DFT results

compound	symmetry	case	theory	remark	result
La₂CrGa₆	Fm3̄m	neutral missing La atom, periodic cell with 36 atoms	r2SCAN	not the ground state	DOS within ~0.4 eV of EF 0.446 states/eV per atom; electron spin polarization in an energy window around EF 7.93 %
CaRhGe3	I4mm	Mg substituting for Ca, 1 in 5	HISS	-	DOS within ~0.4 eV of EF 0.305 states/eV per atom
AuInO₂	R3̄m	-	vdW-DF-cx	-	DOS within ~0.4 eV of EF 0.189 states/eV per atom
GdCoC	P4₂/mmc	-	HSE06	-	DOS within ~0.4 eV of EF 0.226 states/eV per atom; electron spin polarization in an energy window around EF 11.38 %; max. atomic spin moment ms 6.954 μ_B